With MS1, we obtain for AgAuLa2Si2 (C2/m) (remark: doubtful: it includes the strain energy of another functional's geometry) a mixing enthalpy with respect to P63/mmc LaAuSi and P63/mmc LaAgSi of 3.892 meV atom⁻¹.